Computed values

## CoAlO₃ [R3̄, no. 148]
PBEsol results
volume: 8.6 Å³ per atom

## Sr₂NF [R3̄m, no. 166]
PBE results
bulk modulus: 54 GPa

## AuCu3-type YSn₃(111) surface, 8.0 Å film
LDA results
remark: doubtful
density of states within about 0.2 eV of the Fermi level: 0.483 states/eV per atom

## Na₃BN₂ [P2₁/c, no. 14], neutral nitrogen interstitial, 24-atom cell
PBEsol results
net spin moment of the cell: 1 μB
largest spin moment on one atom: 0.332 μB

## WSeS [P3̄m1, no. 164], free-standing 2D crystal, 2 layers
optB88-vdW results
electron affinity: 4.35 eV

## NbWSe₄ [Cm, no. 8], free-standing 2D crystal, 1 layer
MACE-MPA-0 (machine-learned potential) results
remark: doubtful: it includes the strain energy of another functional's geometry
energy of formation: -0.73 eV per atom

## In₆Sb₂AsP₃ [P31m, no. 157]
PBE results
longitudinal speed of sound in a polycrystal: 3.959 km/s
transverse speed of sound in a polycrystal: 2.171 km/s
elastic Debye temperature: 231.6 K

## Ta₂Ti₂PN₃ [I4/mmm, no. 139]
SevenNet-0 (machine-learned potential) results
remark: doubtful: the cell and its end members may not have kept one structure
energy of mixing from TaTiN2 and TaTiP2 in the P4/mmm structure: 210.4 meV/atom

## dhcp Co [P63/mmc], (0001) surface, 14.1 Å film
PBE results
surface energy: 2.10 J/m²
experimental value: Co (phase not stated): mean surface energy = 1.95 J/m² (at melting point)

## MgCd₂ZnTe₄ [I4̄, no. 82]
MACE-MPA-0 (machine-learned potential) results
energy of formation: -0.59 eV per atom

## GeIBr, free-standing 2D crystal
r²SCAN results
ionization potential: 6.08 eV

## orthorhombic GeSe, free-standing 2D crystal, 3 layers
rVV10 results
mean electron mass: 0.17 electron masses

## GaAl₆ [R3̄m, no. 166]
PBEsol results
density of states within about 0.4 eV of the Fermi level: 0.363 states/eV per atom

## Zr₆CoGa₂ [P6̄2m, no. 189]
PBEsol results
calculated band gap: 0.00 eV

## Mo2SSe2Te [P3m1], neutral Se vacancy (site 1 of 2), 24-atom cell
PBE+D3(BJ) results
calculated gap between filled and empty levels: 0.000 eV

## AgGaSeTe(010) surface [Cm, no. 8], 7.9 Å film
LDA results
remark: doubtful: it includes the strain energy of another functional's geometry
surface energy: 0.44 J/m²